Calculated properties

We ran r2SCAN on V4AlC2Sb (space group P-6m2) and found that its volume scaling exponent of the magnetic moment is 5.84 and its bulk modulus of elasticity is 164 GPa.

We ran r2SCAN on Ba$_{4}$ZnIr$_{3}$O$_{12}$ (space group #166) and found that its volume scaling exponent of the magnetic moment is 1.42 and its bulk modulus of elasticity is 110 GPa.

When Cr$_{3}$PdN (space group #115) is calculated with r2SCAN, the volume scaling exponent of the magnetic moment is 0.92 and the bulk modulus of elasticity is 147 GPa.

We ran r2SCAN on CrZn$_{2}$Ga (space group #123) and found that its volume scaling exponent of the magnetic moment is 0.82 and its bulk modulus of elasticity is 96.8 GPa.

We ran r2SCAN on Ta6VAl (space group Pm-3) and found that its volume scaling exponent of the magnetic moment is 7.31 and its bulk modulus of elasticity is 184 GPa.

When ScCo$_{4}$Pd (space group #216) is calculated with r2SCAN, the volume scaling exponent of the magnetic moment is 0.54 and the bulk modulus of elasticity is 170 GPa.

We ran r2SCAN+rVV10 on Sr$_{3}$SnN (space group #221) and found that its volume scaling exponent of the magnetic moment is 0.83 and its bulk modulus of elasticity is 47.3 GPa.

We ran r2SCAN on ScZr$_{2}$Co$_{2}$ (space group #127) and found that its volume scaling exponent of the magnetic moment is 2.21 and its bulk modulus of elasticity is 108 GPa.

When RhPt9Ga2 (space group P4/mmm) is calculated with r2SCAN, the volume scaling exponent of the magnetic moment is 2.72 and the bulk modulus of elasticity is 246 GPa.

When VNi$_{6}$Si (space group #123) is calculated with r2SCAN, the volume scaling exponent of the magnetic moment is 4.66 and the bulk modulus of elasticity is 237 GPa.

We ran r2SCAN on Lu2Ni21B6 (space group Fm-3m) and found that its volume scaling exponent of the magnetic moment is 5.33 and its bulk modulus of elasticity is 223 GPa.

We ran r2SCAN+rVV10 on Th7Te12 (space group P-6) and found that its volume scaling exponent of the magnetic moment is 1.09 and its bulk modulus of elasticity is 75.0 GPa.

When Zr$_{3}$Ti$_{2}$Ga$_{3}$ (space group #193) is calculated with r2SCAN, the volume scaling exponent of the magnetic moment is 1.77 and the bulk modulus of elasticity is 117 GPa.

We ran r2SCAN on Ti$_{2}$Pt$_{3}$Zn (space group #12) and found that its volume scaling exponent of the magnetic moment is 0.87 and its bulk modulus of elasticity is 209 GPa.

We ran r2SCAN on Ba$_{6}$AgIn (space group #139) and found that its volume scaling exponent of the magnetic moment is 0.44 and its bulk modulus of elasticity is 13.1 GPa.

When ZrFe$_{6}$P$_{4}$ (space group #187) is calculated with r2SCAN, the volume scaling exponent of the magnetic moment is 3.02 and the bulk modulus of elasticity is 151 GPa.